Simulation summary

According to r2SCAN, an O atom (neighbours Ga at 1.90 Å (which has 4 O), Ga at 1.91 Å (4 O), Zn at 2.06 Å (4 O); 2.42 Å from the defect) at interstitial H (charge 0; as H on metal; nearest metals Zn at 1.6 Å, In at 2.0 Å, Zn at 2.5 Å, Zn at 2.7 Å and Ga at 3.0 Å) in a-InGaZnO4 (remark: a learned potential made the glass; the structure isn't a minimum in HSE06; this form is never the stable one in HSE06) has a s contribution to the local spin moment in the PAW sphere of 0.004 electrons and a p-projected spin density integrated over the atomic PAW sphere of 0.110 electrons.